According to HSE03, MnAl<sub>2</sub> (P4/mmm) (remark: doubtful) has a volume of 17.9 Å³/atom.
At the PBEsol level, Zr<sub>3</sub>Zn<sub>2</sub>In (P4/mmm) shows a volume of 18.9 Å³/atom.
At the BEEF-vdW level, CaLa<sub>2</sub>Cd<sub>3</sub> (P4/mmm) shows a volume of 30.8 Å³/atom.
At the r2SCAN level, Pb4Cd2S3Se3 (C2/m) shows a volume of 25.9 Å³/atom.
At the r2SCAN level, MgHg2Zn3Te6 (P3m1) (-2.4% uniaxial strain along [0001]) shows a volume of 31.3 Å³/atom.
According to PET-OMat-S (machine-learned potential), Co<sub>2</sub>PtNiAl<sub>2</sub> (P-4m2) has a volume of 14.4 Å³/atom.
According to r²SCAN+rVV10, PbGe<sub>5</sub> (P-4m2) has a volume of 25.3 Å³/atom.
According to r²SCAN+D3(BJ), Sc<sub>3</sub>MgGa<sub>2</sub> (P4/mmm) has a volume of 19.5 Å³/atom.